Calculated properties

We ran GFN1-xTB (tight binding) on zinc-blende boron monophosphide (+1% uniaxial strain along [111]) and found that its strain-induced change in total energy is 1.325 meV/atom and its uniaxial normal stress (compression negative) is 3.522 GPa.

When BeZnS2 (P-4m2, No. 115) (-3.6% uniaxial strain along [100]) is calculated with PET-OMAD-S (machine-learned potential), the strain-induced change in total energy is 8.511 meV/atom and the uniaxial normal stress (compression negative) is -4.639 GPa.

We ran DFT-LDA on Al2BAs3 (I-4m2) (-1.5% biaxial strain in the (110) plane, other dimensions held) and found that its strain-induced change in total energy is 6.047 meV/atom and its mean in-plane stress σ∥ (positive = tensile) is -3.393 GPa.

When aluminium antimonide (AlSb) (-1.5% uniaxial strain along [110]) is calculated with PBE+D3, the strain-induced change in total energy is 1.697 meV/atom and the uniaxial normal stress (compression negative) is -1.208 GPa.

When SiGe (Pmma) (-1.5% biaxial strain in the (001) plane, other dimensions held) is calculated with Tersoff (force field), the strain-induced change in total energy is 6.205 meV/atom and the mean in-plane stress σ∥ (positive = tensile) is -3.214 GPa.

We ran DFT (PBE) on B3N2As (I-4m2, No. 119) (+1.6% biaxial strain in the (001) plane, other dimensions held) and found that its strain-induced change in total energy is 7.359 meV/atom and its mean in-plane stress σ∥ (positive = tensile) is 8.889 GPa.

When hexagonal graphite (carbon) (+2.4% biaxial strain in the (0001) plane, other dimensions held) is calculated with DFT-LDA, the strain-induced change in total energy is 37.81 meV/atom and the mean in-plane stress σ∥ (positive = tensile) is 28.01 GPa.

We ran PET-OMat-S (machine-learned potential) on tetragonal lead titanium oxide (P4mm, No. 99) (-2% biaxial strain in the (001) plane) (remark: doubtful: it relaxed to a cell whose proportions differ from the given one's by over 8%) and found that its strain-induced change in total energy is 6.049 meV/atom and its mean in-plane stress σ∥ (positive = tensile) is -3.524 GPa.

When zinc-blende boron nitride (-1.5% biaxial strain in the (001) plane) is calculated with GFN1-xTB (tight binding), the strain-induced change in total energy is 7.189 meV/atom and the mean in-plane stress σ∥ (positive = tensile) is -13.33 GPa.

When zinc-blende AlP (F-43m) (-1.5% biaxial strain in the (001) plane) is calculated with PET-MAD-S 1.6 (machine-learned potential), the strain-induced change in total energy is 3.731 meV/atom and the mean in-plane stress σ∥ (positive = tensile) is -1.989 GPa.

When alpha-Sn (Fd-3m) (-1% biaxial strain in the (001) plane) is calculated with GFN1-xTB (tight binding), the strain-induced change in total energy is 1.227 meV/atom and the mean in-plane stress σ∥ (positive = tensile) is -0.590 GPa.

When GaBAs2 (R3m, No. 160) (-1.5% uniaxial strain along [0001]) is calculated with DFT (r2SCAN), the strain-induced change in total energy is 2.961 meV/atom and the uniaxial normal stress (compression negative) is -3.446 GPa.

When rutile germanium oxide (+0.5% biaxial strain in the (001) plane) is calculated with rigid-ion Morse (force field), the strain-induced change in total energy is 0.721 meV/atom and the mean in-plane stress σ∥ (positive = tensile) is 2.429 GPa.

When 6H-SiC (P63mc) (+1.6% biaxial strain in the (11-20) plane) is calculated with MEAM (force field), the strain-induced change in total energy is 7.818 meV/atom and the mean in-plane stress σ∥ (positive = tensile) is 7.444 GPa.

We ran DFT (PBEsol) on rock-salt lead(II) selenide (+1.5% biaxial strain in the (001) plane) and found that its strain-induced change in total energy is 5.448 meV/atom and its mean in-plane stress σ∥ (positive = tensile) is 2.004 GPa.

When Ge3Si (P3m1) (-1.5% biaxial strain in the (0001) plane) is calculated with Tersoff (force field), the strain-induced change in total energy is 6.100 meV/atom and the mean in-plane stress σ∥ (positive = tensile) is -3.035 GPa.

When CaF2-type cobalt disilicide (+1.5% uniaxial strain along [001]) is calculated with GFN1-xTB (tight binding), the strain-induced change in total energy is 0.896 meV/atom and the uniaxial normal stress (compression negative) is 1.325 GPa.

We ran WC on CsBr2F (P4/mmm, No. 123) (+3% biaxial strain in the (001) plane) and found that its strain-induced change in total energy is 4.960 meV/atom and its mean in-plane stress σ∥ (positive = tensile) is 0.661 GPa.

We ran PET-OMat-S (machine-learned potential) on Mo (Im-3m) (+1.6% biaxial strain in the (001) plane) and found that its strain-induced change in total energy is 11.68 meV/atom and its mean in-plane stress σ∥ (positive = tensile) is 7.227 GPa.

When GaBNP (P3m1, No. 156) (+3.6% biaxial strain in the (0001) plane) is calculated with MACE-MPA-0+D3(BJ) (machine-learned potential), the strain-induced change in total energy is 23.02 meV/atom and the mean in-plane stress σ∥ (positive = tensile) is 8.232 GPa.

When ordered Ge0.5Si0.5C (P-4m2, No. 115) (-2% biaxial strain in the (100) plane) is calculated with GFN1-xTB (tight binding), the strain-induced change in total energy is 12.65 meV/atom and the mean in-plane stress σ∥ (positive = tensile) is -8.821 GPa.

When GaBNAs (P-6m2, No. 187) (+1% biaxial strain in the (0001) plane) is calculated with DFT-LDA, the strain-induced change in total energy is 5.120 meV/atom and the mean in-plane stress σ∥ (positive = tensile) is 5.312 GPa.

We ran GFN1-xTB (tight binding) on B3 beryllium telluride (+3.6% biaxial strain in the (110) plane, other dimensions held) and found that its strain-induced change in total energy is 35.59 meV/atom and its mean in-plane stress σ∥ (positive = tensile) is 6.862 GPa.

We ran Stillinger-Weber (force field) on ordered ZnS0.5Te0.5 (P-4m2, No. 115) (+3.6% biaxial strain in the (001) plane, other dimensions held) and found that its strain-induced change in total energy is 36.31 meV/atom and its mean in-plane stress σ∥ (positive = tensile) is 5.931 GPa.